Task: estimate the HSE result for NbCu2Al (P4/mmm, No. 123).
Answer: heat of formation -0.1 eV per atom

Q: What does LDA give for ScSeTe (P-1, No. 2)?
A: The heat of formation is -1.2 eV per atom.

Q: What does r²SCAN give for TiWO5 (Amm2, No. 38)?
A: The heat of formation is -2.6 eV per atom.

Task: estimate the TM result for Hg3MgS2Se2 (Cmm2) (remark: doubtful: it includes the strain energy of another functional's geometry).
Answer: heat of formation -0.4 eV per atom

Q: What does GGA-PBEsol give for HgMgTe2 (P63mc, No. 186)?
A: The heat of formation is -0.5 eV per atom.

Task: estimate the r²SCAN result for CaMn2O3 (Immm, No. 71).
Answer: heat of formation -2.3 eV per atom

Task: estimate the r²SCAN result for Lu3CP (Cmcm, No. 63).
Answer: heat of formation -1.0 eV per atom

Task: estimate the r²SCAN result for InSnSb (Cm) (remark: doubtful: it includes the strain energy of another functional's geometry).
Answer: heat of formation 0.0 eV per atom

Q: What does SevenNet-0 (machine-learned potential) give for Hf6RhPb2 (P-62m, No. 189)?
A: The heat of formation is -0.3 eV per atom.

Q: What does RPA@r2SCAN give for MgIrCuZn (Pmmm)?
A: The heat of formation is -0.2 eV per atom.

Task: estimate the r²SCAN result for Zr4TaN4 (I4/m, No. 87).
Answer: heat of formation -1.7 eV per atom

Q: What does r²SCAN give for NaSbS2 (C2/c, No. 15) (remark: doubtful: it includes the strain energy of another functional's geometry)?
A: The heat of formation is -0.8 eV per atom.

Q: What does r²SCAN give for BeCd3Te4 (P-4m2, No. 115)?
A: The heat of formation is -0.5 eV per atom.

Task: estimate the vdW-DF result for Zn2SnGeO6 (R3, No. 146).
Answer: heat of formation -1.5 eV per atom

Q: What does HSE give for Cs2Rb2KCuP2 (R-3m, No. 166)?
A: The heat of formation is -0.2 eV per atom.

Q: What does r2SCAN+D3(BJ) give for C24H15PF6O8S8 (P-1, No. 2)?
A: The heat of formation is -0.5 eV per atom.

Q: What does GGA-PBEsol give for HfMoSn2S8 (C2/m, No. 12)?
A: The heat of formation is -0.7 eV per atom.

Task: estimate the GGA-PBEsol result for CaAuCd3 (I4mm).
Answer: heat of formation -0.3 eV per atom

Task: estimate the WC result for Mg2HgSe2Te (Cm, No. 8).
Answer: heat of formation -0.8 eV per atom

Q: What does MACE-MPA-0 (machine-learned potential) give for Y4Rh3Pt (P4/mmm, No. 123)?
A: The heat of formation is -0.9 eV per atom.

Task: estimate the HSE result for Ca2TiBiSe6 (R-3, No. 148) (remark: doubtful: it includes the strain energy of another functional's geometry).
Answer: heat of formation -1.1 eV per atom

Task: estimate the LDA result for AgNaIn2Te4 (I-42m) (remark: doubtful: it includes the strain energy of another functional's geometry).
Answer: heat of formation -0.3 eV per atom

Task: estimate the r2SCAN+D3(BJ) result for Hf3ZrO2 (C2/m, No. 12) (remark: doubtful: it includes the strain energy of another functional's geometry).
Answer: heat of formation -1.9 eV per atom

Q: What does HSE give for Pd8SbP2 (C2/m, No. 12) (remark: doubtful: it includes the strain energy of another functional's geometry)?
A: The heat of formation is -0.7 eV per atom.

Q: What does LDA give for Ca6As3P (Cm, No. 8) (remark: doubtful: it includes the strain energy of another functional's geometry)?
A: The heat of formation is -1.3 eV per atom.

Task: estimate the PET-OMAD-S (machine-learned potential) result for Cu4ZnHgSn2Se6Te2 (Cm).
Answer: heat of formation -0.3 eV per atom

Task: estimate the HSE result for Au2Pt7 (P-31m).
Answer: heat of formation 0.0 eV per atom

Task: estimate the r²SCAN result for In4BAs4Sb (R3m, No. 160).
Answer: heat of formation 0.0 eV per atom

Task: estimate the LAK result for Sc2SbSe (R-3m) (remark: doubtful: it includes the strain energy of another functional's geometry).
Answer: heat of formation -1.3 eV per atom

Task: estimate the r²SCAN result for MoP2 (Pa-3, No. 205).
Answer: heat of formation 0.1 eV per atom

Q: What does BEEF-vdW give for Co2Hf3Ge4 (C2/m, No. 12) (remark: doubtful: it includes the strain energy of another functional's geometry)?
A: The heat of formation is -0.5 eV per atom.

Q: What does GGA-PBEsol give for Ca6AlFeO2 (Fm-3m, No. 225)?
A: The heat of formation is -1.1 eV per atom.